{"formula": "amorphous phase of In-Ga-Zn-O with 1:4:1 cation stoichiometry", "case": "In atom (with a share of the trapped electrons; neighbours O at 2.03, 2.14 and 2.19 Å; nearest metal Ga at 2.53 Å; 3.4 Å from the defect) at interstitial H (charge -1; as a hydroxyl; nearest metals Ga at 2.5 Å, Ga at 2.7 Å, In at 2.7 Å, In at 2.7 Å and Zn at 2.8 Å)", "xc": "LAK ΔSCF on r²SCAN geometries", "remark": "not checked against measurements; a learned potential made the glass; metals trap two of the electrons, and in HSE06 such forms are almost never as stable as charge +1; includes a lasting rearrangement of the glass; without the cell's charged background, about 0.2 eV higher per unit of positive charge", "core-level In 3d binding-energy shift (relative to its element's mean in the defect-free film) [eV]": -0.23}
{"formula": "amorphous phase of In-Ga-Zn-O with 10:1:1 cation stoichiometry", "case": "In atom (with a share of the trapped electrons; neighbours O at 2.19, 2.19, 2.20 and 2.24 Å; nearest metal In at 3.01 Å; 2.76 Å from the defect) at interstitial H (charge -1; as a hydroxyl; nearest metals Ga at 2.7 Å, Zn at 2.7 Å, In at 2.8 Å, In at 3.0 Å and In at 3.2 Å)", "xc": "HSE06 ΔSCF on r²SCAN geometries", "remark": "not checked against measurements; a learned potential made the glass; it may ionize in a larger cell; metals trap two of the electrons, and in HSE06 such forms are almost never as stable as charge +1; includes a lasting rearrangement of the glass; without the cell's charged background, about 0.2 eV higher per unit of positive charge", "core-level In 3d binding-energy shift (relative to its element's mean in the defect-free film) [eV]": -0.33}
{"formula": "a-In-Ga-O (cation ratio In:Ga = 2:1)", "case": "In atom (with a share of the trapped electrons; neighbours O at 2.09, 2.11 and 2.25 Å; nearest metal In at 2.89 Å; 1.64 Å from the defect) at an O vacancy (charge 0; the missing O was bonded to 3 In; nearest metals In at 1.6 Å, In at 1.9 Å, In at 2.3 Å, In at 3.3 Å and In at 3.5 Å)", "xc": "LAK ΔSCF on r²SCAN geometries", "remark": "not checked against measurements; a learned potential made the glass", "core-level In 3d binding-energy shift (relative to its element's mean in the defect-free film) [eV]": -0.43}
{"formula": "a-In-Zn-O (cation ratio In:Zn = 5:1)", "case": "In atom (with a share of the trapped electrons; neighbours O at 2.13, 2.15, 2.34 and 2.54 Å; nearest metal In at 2.93 Å; 1.7 Å from the defect) at an O vacancy holding one H (charge -1; as H on metal; the missing O was bonded to 3 In; nearest metals In at 1.7 Å, In at 1.9 Å, In at 2.3 Å, Zn at 3.0 Å and In at 3.8 Å)", "xc": "HSE06 ΔSCF on r²SCAN geometries", "remark": "not checked against measurements; a learned potential made the glass; it may ionize in a larger cell; metals trap two of the electrons, and in HSE06 such forms are almost never as stable as charge +1; without the cell's charged background, about 0.2 eV higher per unit of positive charge", "core-level In 3d binding-energy shift (relative to its element's mean in the defect-free film) [eV]": -0.56}
{"formula": "glassy In2O3", "case": "In atom (neighbours O at 2.08, 2.17, 2.17 and 2.34 Å; H at 1.76 Å; nearest metal In at 2.99 Å; 1.76 Å from the defect) at an O vacancy with one H 2.1 Å away (charge -1; as H on metal; the missing O was bonded to 3 In; the metals nearest to the vacant site are In at 1.6 Å, In at 1.8 Å, In at 2.1 Å, In at 3.6 Å and In at 3.8 Å)", "xc": "HSE06 ΔSCF on r²SCAN geometries", "remark": "not checked against measurements; a learned potential made the glass; it may ionize in a larger cell; metals trap two of the electrons, and in HSE06 such forms are almost never as stable as charge +1; without the cell's charged background, about 0.2 eV higher per unit of positive charge", "core-level In 3d binding-energy shift (relative to its element's mean in the defect-free film) [eV]": -0.05}
{"formula": "amorphous phase of In-Ga-Zn-O with 4:1:1 cation stoichiometry", "case": "In atom (with a share of the trapped electrons; neighbours O at 2.04, 2.10, 2.29 and 2.36 Å; nearest metal In at 2.66 Å; 2.27 Å from the defect) at an O vacancy (charge 0; the missing O was bonded to 3 In; nearest metals In at 1.5 Å, In at 2.3 Å, In at 2.8 Å, In at 3.8 Å and In at 3.9 Å)", "xc": "LAK ΔSCF on r²SCAN geometries", "remark": "not checked against measurements; a learned potential made the glass; includes a lasting rearrangement of the glass", "core-level In 3d binding-energy shift (relative to its element's mean in the defect-free film) [eV]": 0.07}
{"formula": "amorphous phase of In-Ga-Zn-O with 3:2:1 cation stoichiometry", "case": "In atom (neighbours O at 2.10, 2.10, 2.15, 2.17 and 2.43 Å; H at 1.87 Å; nearest metal In at 3.12 Å; 1.87 Å from the defect) at an O vacancy holding one H (charge -1; as H on metal; the missing O was bonded to 3 In; nearest metals In at 1.9 Å, In at 2.0 Å, In at 2.4 Å, In at 3.0 Å and Ga at 3.5 Å)", "xc": "LAK ΔSCF on r²SCAN geometries", "remark": "not checked against measurements; a learned potential made the glass; metals trap two of the electrons, and in HSE06 such forms are almost never as stable as charge +1; without the cell's charged background, about 0.2 eV higher per unit of positive charge", "core-level In 3d binding-energy shift (relative to its element's mean in the defect-free film) [eV]": -0.41}
{"formula": "amorphous phase of In-Ga-Zn-O with 2:3:1 cation stoichiometry", "case": "In atom (neighbours O at 2.12, 2.12, 2.18, 2.19, 2.22 and 2.23 Å; nearest metal Ga at 3.14 Å; 2.6 Å from the defect) at interstitial H (charge +1; as a hydroxyl; nearest metals Ga at 2.5 Å, In at 2.6 Å, In at 2.8 Å, In at 2.8 Å and In at 3.1 Å)", "xc": "HSE06 ΔSCF on r²SCAN geometries", "remark": "not checked against measurements; a learned potential made the glass; without the cell's charged background, about 0.2 eV higher per unit of positive charge", "core-level In 3d binding-energy shift (relative to its element's mean in the defect-free film) [eV]": 0.12}